a free-standing (110) film of 6 cation layers cut from tetragonal (P42/nmc) ZrO2 (indexed on a 3.6 × 3.6 × 5.2 Å cell, with 1 × (O replaced by 2 F) on each face per 26 Å² cell) was studied in r2SCAN+rVV10 (remark: the same calculation in HSE06 missed its lab check; it may have no barrier to the lower form; only metastable; the k-mesh can miss a band edge), where its ionisation potential from the bulk valence band maximum at the higher-vacuum-level face equals 8.53 eV and its bulk-based ionization potential (IP) of the surface with lower E$_{vac}$ equals 8.48 eV.
a t-Hf$_{0.5}$Zr$_{0.5}$O$_2$ (100) slab in vacuum (P42/nmc, 10 cation layers) (indexing cell: 3.6 × 3.6 × 5.2 Å, cation order: alternating Hf/Zr planes, adsorbates: none) was studied in r2SCAN+rVV10 (remark: the same calculation in HSE06 missed its lab check; it may have no barrier to the lower form; only metastable; the k-mesh can miss a band edge), where its E$_{vac}$ − E$_{VBM}$(bulk) averaged over both surfaces equals 7.10 eV.
Within r2SCAN+rVV10, a free-standing HfO$_2$ slab (parent phase: monoclinic P21/c, orientation: (-111), cation layers: 8) (equilibrium in-plane lattice, per-area values based on the as-cut area, adsorbate-free) (remark: not checked against measurements; the k-mesh can miss a band edge) is found to have an ionization energy averaged over both surfaces of 6.88 eV, a mean electron affinity of the two faces of 2.75 eV and a theoretical energy gap (counting any surface states) of 4.13 eV.